DFT results

Crystal; Theory; Remark; Result
Pb(001)/BaO(001) interface; r²SCAN+rVV10; this method failed a lab check: a work of adhesion's change between two substrates; "interfacial cleavage energy 0.540 J/m²; Wad (capped at 2γ_metal) 0.537 J/m²; Young–Dupré contact angle 81.3 degrees"
Pm-3m Ni3Si(110) on Pbcn MgNb2O6(010); r²SCAN+rVV10; -; "shortest interatomic distance across the interface 1.85 angstrom; dipole potential step across the interface -0.345 eV"
Zn(0001)/YAlO3(100) interface; r²SCAN+rVV10 with HSE06 band edges; -; Schottky barrier height for electrons 3.11 eV
C2/c ZrMo2O8(20-1) on R-3m CdCl2(0001); r²SCAN+rVV10; -; "work of separation (WoS) 0.182 J/m²; shortest interatomic distance across the interface 2.93 angstrom; dipole potential step across the interface 0.0988 eV"